At the transition-state theory on r²SCAN+rVV10 (no better than guessing on published processes) level, the initial uptake of MoO2Cl2 with no inhibitor on bare W(110) as against amorphous HfO2 with 6.7 × 10¹⁴ OH/cm² (P_prec = 10 Pa) (remark: this method missed its lab check on sticking probabilities; first steps on ideal surfaces, not a film's selectivity; one patch of a glass that a learned potential made; this approach missed its lab check on selectivity; uptake on W(110) may be too high) shows an orders of magnitude by which uptake on W(110) is faster than on HfO2 at 250 °C of 0.0, an orders of magnitude by which uptake on W(110) is faster than on HfO2 at 400 °C of 0.0 and an orders of magnitude by which uptake on W(110) is faster than on HfO2 at 550 °C of 0.0.